Within r²SCAN+rVV10, the reaction Si-CH3 + H2O → Si-OH + CH4 of one molecule with one Si-CH3 bond in hydrogenated amorphous silicon carbide (a-SiC:H, 42 at.% H, Si40C44H60 cell) (at one 1.88 Å bond picked as typical, with the attacked Si bonded to 4 C, and the leaving C to 3 H and 1 Si at angles of 106°, 108° and 120° to the bond, at the transition state) (remark: the glass is a bond-switching model) is found to have an imaginary normal-mode frequency with the remainder of the glass matrix immobilized of 945 cm⁻¹, a distance of the departing carbon atom from the attacked silicon atom of 2.34 Å, a distance from the molecule-derived O to the attacked Si site of 1.91 Å, a distance between the O of the molecule and the transferred H of 1.09 Å and a d(C_leaving–H_transferred) of 1.48 Å.
extra H atom at an interstitial site near the amorphous HfO2/amorphous InGaZn4O7 interface (1.1 Å into the amorphous HfO2 from interface 1, bonded to 1 O at charge +1, bonded to 1 Hf + 1 Zn at charge -1) was studied in hybrid DFT (HSE06) (remark: one site in one model), where its integrated spin density in charge state +1 equals 0.00 Bohr magnetons, its d(H–O), shortest bond of the H atom, q = +1 equals 0.993 Å and its IAO-based partial atomic charge on H at total charge +1 equals 0.36 e.
Within RPBE on rescaled r²SCAN geometries, a self-supporting film (orientation (111), thickness 0.73 nm) of molybdenum [Im-3m, cubic] (8 atomic layers) (remark: not checked against measurements) is found to have an energy ΔE above the bulk crystalline phase (T = 0 K) of 0.794 eV per atom and a (E − E_bulk)/A at 0 K (A the nominal surface area) of 2.92 J/m^2.
a substitutional fluorine impurity (F_O) in amorphous In-Ga-Zn-O of composition In:Ga:Zn = 1:4:1 (at an O site originally bonded to Ga at 1.81 Å, Ga at 1.93 Å, Ga at 1.94 Å, Fermi level at the conduction band minimum, against ½F2 and ½O2) was studied in DD-PBE0 (remark: a learned potential made the glass; not checked against measurements; one site in one model), where its formation energy in charge state +1 equals 0.21 eV.
Within r²SCAN+rVV10+SOC, a double S vacancy on adjacent sites, one on each face of the sheet, in unsupported monolayer 1T-ZrS2 (remark: a shallow level, mostly set by the cell's size; depends on the cell's size; the same atoms are lower as another defect; such values missed their lab check) is found to have an ε(+1/0) − E_v of 1.30 eV, an E_c − ε(+1/0) of 0.19 eV and an absolute (+1/0) transition level (vacuum level = 0) of -5.45 eV.
Within hybrid DFT (HSE06), Hg_{Si} in β-trisilicon tetranitride (net spin 1 μB at charge -1 and 0 μB at charge -2) is found to have a mass-weighted lattice relaxation ΔQ between the -1 and -2 charge states of 0.94 amu^½ Å and a maximum ionic displacement between the -1 and -2 charge states of 0.08 Å.
an adatom of S on free-standing monolayer WS2 (2H) under 2% biaxial compression was studied in r²SCAN+rVV10 (remark: not checked against measurements), where its binding energy of the free neutral atom to the sheet (positive if bound) equals 1.85 eV.
V_{O} in rutile germanium(IV) oxide [P42/mnm, tetragonal] (charge +1, spin 1/2, about C2v symmetry, nucleus: Ge with 5 O at 1.82 to 1.90 Å, with the most spin, mean of 2 alike) was studied in DD-PBE0 on HSE06 geometries (remark: this charge is never the stable one), where its germanium-73 quadrupole coupling constant (QCC) equals 18.3 MHz and its Voronoi spin population of the atom equals 0.219 electrons.
the gas-phase dissociative electron attachment e⁻ + WH2Cl2 → WHCl2⁻ + H was studied in r²SCAN-D4//ωB97X-D3(BJ) (remark: not checked against measurements), where its minimum energy thermochemically required for the reaction at 0 K equals 1.22 eV.
A freestanding NW (wire axis ∥ [111], D = 0.73 nm) of platinum [Fm-3m, cubic] (19 atoms per repeat, 300 K, current along the wire, by projection on atomic spheres) was studied in DFT-PBEsol, where its ballistic conductance projected onto the under-coordinated atoms, normalised to the total equals 96.0 %.
polar o-ZrO2 with 12.5% of the cations replaced by Lu and 3.12% of the O sites left vacant as compensation (stress-free, one quasi-random Zr28Lu4O62 cell, single domain, axis 1 the long one and 3 along the polarization as counted from fluorite) was studied in r²SCAN+rVV10 (remark: not checked against measurements; uncertain, as one strain is very soft; functionals disagree widely), where its piezo coefficient d33 equals -0.1 pm/V.
Within DFT-PBEsol, polar o-HfO2 with 9.38% of the cations replaced by Cd and 4.69% of the O sites left vacant as compensation (stress-free, one quasi-random Hf29Cd3O61 cell, uniform polarization reversal with oxygen crossing the cation planes, through Pbcm) (remark: the same calculation in r2SCAN+rVV10 missed its lab check; includes an atom's hop to another site; real films switch at far lower fields) is found to have an intrinsic E_c from the steepest slope of the path (forward) of 18.7 MV/cm and a theoretical intrinsic coercivity from the steepest slope of the polarization-reversal path, backward of 19.5 MV/cm.
The etch step (*Si)GeHCl2 → *SiCl + GeHCl(g) (GeHCl leaving) on Si(111), with one H on each top Si atom (1.15 nm² cell) was studied in transition-state theory on ωB97M-V//r²SCAN+rVV10 (remark: r2SCAN+rVV10 missed its lab check on barriers; the products lie above the transition state), where its lg(k/s⁻¹) for passage over the barrier at 25 °C equals -10.3, its lg(k/s⁻¹) for passage over the barrier at 250 °C equals -0.3 and its lg(k/s⁻¹) for passage over the barrier at 600 °C equals 5.0.
CH4/β-Mo2N(001) (mixed Mo/N termination) was studied in rev-vdW-DF2, where its change in zero-point energy upon adsorption equals 0.02 eV, its total net Bader charge summed over the adsorbate atoms equals -0.04 e, its work function shift on adsorption at 1 adsorbate per 1.08 nm² equals -0.30 eV and its harmonic ν_max of the adsorbate equals 3074 cm⁻¹.
Within HSE06 on r²SCAN geometries, a Zn atom (bonded to 4 O at 1.96 to 2.13 Å) in amorphous multicomponent oxide with In, Ga and Zn cations in a mole ratio of 5:1:3 (defect-free, quenched sample 1) (remark: such values missed their lab check; a learned potential made the glass; the sign means little, as η is near 1) is found to have a nuclear quadrupole coupling constant C_Q of ⁶⁷Zn of 15.9 MHz.
A Ga atom (neighbours O at 1.88, 1.91, 1.91, 1.93 and 1.94 Å; nearest metal Ga at 2.92 Å) in amorphous In-Ga oxide (In:Ga = 1:1) (defect-free, quenched sample 3) was studied in DFT (r2SCAN) (remark: not checked against measurements; a learned potential made the glass), where its initial-state ΔBE(Ga 1s) vs. the Ga mean in the defect-free film equals -0.04 eV.
Within PBEsol (partly with r²SCAN force constants) + T-matrix and Boltzmann transport, C on Al's site in wurtzite AlN [P63mc] (charge -1, C relaxed off the site, no free-carrier scattering, 1e20 defects/cm³) (remark: the same calculation in r2SCAN missed its lab check on dopants that give free carriers; the defect's scattering is probably a little low) is found to have an in-plane (⊥ c) lattice thermal conductivity at room temperature of 165 W/m·K and a κ_L ∥ c at room temperature of 156 W/m·K.
N2H4(ads) on Ru(10-15) was studied in detailed balance with unit sticking on r²SCAN+rVV10//rev-vdW-DF2 (remark: the same calculation in rev-vdW-DF2 missed its lab check on binding energies), where its log10(k_d/s⁻¹) for desorption at 200 °C equals -6.2, its log10(k_d/s⁻¹) for desorption at 300 °C equals -2.2 and its log10(k_d/s⁻¹) for desorption at 400 °C equals 0.5.
Al_{Si} in low quartz (silicon(IV) oxide) (charge 0, spin 1/2, about C1 symmetry, nucleus: O with 1 Si at 1.60 Å and 1 Al at 1.71 Å, 2.67 Å from the atom with the most spin) was studied in r²SCAN on HSE06 geometries (remark: HSE06, which gave the structure, may spread the hole too far), where its Voronoi spin population of the atom equals 0.167 electrons.
Within hybrid DFT (HSE06), near-interfacial V_O defect with one H atom added, a-SiO2 on a-InGaZnO4, model #2 (1.7 Å into the amorphous SiO2 from interface 1) (remark: one site in one model; a metastable level; the passivant doesn't stay bonded at the defect; a nearby site is lower; a lower state of another sort isn't counted; includes a wider rearrangement of the stack; its depth differs with its charge; this method missed its lab check) is found to have a thermodynamic transition level ε(+1/-1) relative to the valence band maximum of amorphous InGaZnO4 of 2.51 eV.
Sb single atom on pristine 1H-phase MoS2 monolayer, free-standing was studied in HSE06+rVV10 on r²SCAN+rVV10 geometries (remark: not checked against measurements), where its barrier to cross the sheet from its landing position equals 5.39 eV.
Within RPBE on rescaled rev-vdW-DF2 geometries, a subsurface B interstitial in CoSi(100) (Co/Si termination) (1.3 B atoms/nm², most stable site up to 2.15 Å deep) (remark: the same calculation in rev-vdW-DF2 missed its lab check on pure metals; the clean slab may be magnetic; a host atom moved far off its site; metastable, as a structure with a displaced host atom lies lower) is found to have a solution energy of boron with respect to gaseous BH3 less 3/2 H2 (exothermic negative) of 0.62 eV.
(Be, O)-codoped rock-salt GaN with 4.17% of the cations replaced by Be and 4.17% of the anions by O (stress-free, one quasi-random Ga46Be2N46O2 cell) was studied in HSE06 on r²SCAN+rVV10 geometries (remark: not checked against measurements), where its valence band offset relative to the wurtzite phase (anion-aligned) equals 0.18 eV and its conduction-band offset relative to the wurtzite phase, aligned at the anions equals -1.05 eV.
W interstitial in a-Ni50Ta50 (relaxed from the largest voids, mean over sites) was studied in DFT (r2SCAN) (remark: a learned potential made the glass), where its q_Bader(W) at the lowest-barrier saddle point equals -0.27 e, its QTAIM atomic volume of W at the saddle point of the hop with the smallest migration barrier equals 17.9 Å³, its local moment on the W atom at the top of the lowest migration barrier equals 0.0 Bohr magnetons and its W nearest-neighbor distance in the transition state of the easiest hop equals 2.44 Å.
The (Zn_{Ga} + Si_{Ga}) complex in indium gallium zinc oxide [P2/m, monoclinic] (Ga and Zn ordered in rows, charge 0) was studied in DFT (r2SCAN), where its atoms-in-molecules (AIM) charge of one gallium atom 3.6 Å from the defect's center equals 1.93 e, its mean Bader charge per atom for 2 Zn atoms lying 4.3 Å from the defect center equals 1.33 e, its atoms-in-molecules (AIM) charge of one oxygen atom 4.8 Å from the defect's center equals -1.30 e and its atoms-in-molecules (AIM) charge of one gallium atom 4.9 Å from the defect's center equals 1.93 e.
Within DD-r²SCAN + one-dimensional multiphonon theory with HSE06 coupling, P_{O} in monoclinic hafnium(IV) oxide [P21/c, monoclinic] (on the O site with 4 Hf neighbours at a mean 2.20 Å, net spin 0 μB at charge +5 and 1 μB at charge +4, in a metastable form at charge +5) (remark: it has rearranged away from the named sites; one charge is never the lowest (negative U); an unsure charge correction; the carrier moves to other atoms on the way, and a lower barrier may exist; one vibration describes it poorly; other routes probably dominate; depends on where the coupling is taken; such values missed their lab check badly, and real capture can be far faster) is found to have a direct multiphonon electron capture cross-section at room temperature, charge state +5 of 8.4e-21 cm².
A C atom (in C3H7Cl2Si; bonded to 2 H, C and Si) of reacted Si(nPr)Cl3 (split into C3H7Cl2Si (on O and Zr) and Cl (on Zr)) on (-111)-oriented monoclinic ZrO2 after surface hydroxylation (4.5 × 10¹⁴ OH/cm² in bridging sites) (coverage 0.75 per nm²) was studied in PBEsol ΔSCF on r²SCAN+rVV10 geometries (remark: not checked against measurements; other products may be lower), where its core-level C 1s binding-energy shift (relative to C bonded to 2 H, C and Si in gaseous Si(nPr)Cl3) equals -2.05 eV.
Within PBE0-D3(BJ)//ωB97X-D3(BJ), the gas-phase dissociative electron attachment e⁻ + Ru(CO)4(PF3) → Ru(CO)4 + PF3⁻ (remark: not checked against measurements) is found to have a minimum energy thermochemically required for the reaction at 0 K of 1.71 eV.
Bis(tert-butylimido)bis(dimethylamido)molybdenum adsorbed on a full inhibitor layer of aniline (bound by aniline + OH* → C6H6N* + H2O; 4.5 per nm²), less one molecule per cell, on amorphous Al2O3 with 7.2 OH per 100 Å² of surface (1.11 nm² cell, gas at 10 Pa) was studied in transition-state theory on rev-vdW-DF2//r²SCAN+rVV10 (remark: not checked against measurements; crowded by its periodic images; one patch of a glass that a learned potential made; the slab has a lower form; with estimated vibrations), where its lg θ_eq for molecular adsorption at 250 °C, with no reactions considered equals -9.6.
Within TASK on r²SCAN geometries, ZnO (P63mc) with Nb on 6.25% of the Zn sites (2.6×10²¹ cm⁻³) (periodic array of neutral dopants, at the undoped r2SCAN lattice, no spin-orbit coupling) (remark: the same calculation in HSE06 missed its lab check) is found to have a theoretical Δ(E_C − E_V) on doping for the host-like band edges of -0.120 eV.
Al_{Ti} in anatase titanium(IV) oxide (charge 0, spin 1/2, about Cs symmetry, nucleus: Ti with 6 O at 1.84 to 2.07 Å, 2.07 Å from the atom with the most spin) was studied in hybrid DFT (HSE06) (remark: a lower, rearranged state exists), where its spin-up minus spin-down p occupation in the atom's PAW sphere equals -0.003 electrons and its atomic d spin population ρ_d (PAW sphere) equals -0.023 electrons.
Within PBEsol (partly with r²SCAN force constants) + T-matrix and Boltzmann transport, In_{B} in c-boron nitride (neutral, 1e20 defects/cm³) (remark: the same calculation in r2SCAN missed its lab check; from a small supercell, whose images affect the defect strongly) is found to have a defect contribution to the mean phonon scattering rate at 3 THz of 4.1 ns⁻¹, a defect contribution to the mean phonon scattering rate at 4 THz of 37 ns⁻¹, a defect contribution to the mean phonon scattering rate at 6 THz of 380 ns⁻¹, a defect contribution to the mean phonon scattering rate at 8 THz of 75 ns⁻¹, a defect contribution to the mean phonon scattering rate at 12 THz of 72 ns⁻¹ and a defect contribution to the mean phonon scattering rate at 16 THz of 110 ns⁻¹.